Calculations on Ti3SnO8 in Immm with r2SCAN0 (remark: doubtful: it includes the strain energy of another functional's geometry) yield an enthalpy of mixing ΔH_mix from the P42/mnm end members SnO2 and TiO2 of 25.69 meV atom⁻¹.